the CoTi(010) surface (Pnma) (d$_{slab}$ = 10.2 Å) was studied in DFT (r2SCAN), where its specific surface energy equals 2.5 J m-2.